Calculated properties

Q: What does HSE06 (partly with r2SCAN force constants) + T-matrix give for Si on N's site in BN [F-43m] (charge +2, 3 unpaired electrons) (remark: not checked against measurements; the defect's scattering is probably a little low; a weak resonance can come from the cell's size; leaves out scattering by the defect's spin or reorientation; from a small supercell, whose images affect the defect strongly)?
A: The resonance frequency for phonon scattering is 9.6 THz.

Q: What does ωB97M(2)//PBE0-D3(BJ) give for the gas-phase reaction ZrI3 → ZrI2 + I (remark: not checked against measurements; a ground state's spin is unsure)?
A: The bond dissociation energy at 298 K (as an enthalpy) is 361.0 kJ/mol.